DFT results

GGA-PBE predicts that SnSiGe₂ [No. 156] has a density of states at the Fermi energy of 0.071 states/eV per atom.
GGA-PBE gives GeO2 [Fm-3m] a density of states at the Fermi energy of 0.079 states/eV per atom and an energy relative to the P3221 phase of 516.0 meV/atom.
GGA-PBE gives PtNiGeSi [No. 31] a density of states at the Fermi energy of 0.337 states/eV per atom.
GGA-PBEsol predicts that a 2D form of Zr₂Se₃Te (using the Mo₂Se₃Te cell parameters) has a density of states at the Fermi energy of 0.597 states/eV per atom.